First-principles data

BuSH adsorbed on amorphous SiO2 with 2.1 OSiMe3 and 2.1 OH per nm² (coverage 0.69 per nm², intact) was studied in HSE06-D3//r2SCAN+rVV10 (remark: not checked against measurements; one small patch, and a learned potential made the glass; the surface is metastable, as it has a lower form), where its adsorption energy, defined as E(adsorbate/surface) − E(surface) − E(free adsorbate) equals -0.71 eV.